Simulation summary

## Mo1 W1 (Amm2)
r²SCAN results
density: 14.72 g/cm³
mean distance to the nearest neighbour: 2.734 Å
lattice constant a: 4.465 Å
lattice constant b: 6.323 Å
lattice constant c: 8.942 Å
mean distance from the Mo site to its 14 nearest neighbours: 2.918 Å

## Ga2 S5 Zn2 (P-3m1)
r2SCAN+D3(BJ) results
formation energy: -0.85 eV per atom

## Co7 Cu1 (Fm-3m)
r2SCAN+rVV10 results
formation energy: 0.05 eV per atom

## Ca1 Ga1 Rh2 Si1 (I4mm), at 5 GPa
r²SCAN results
change in volume: -3.901 %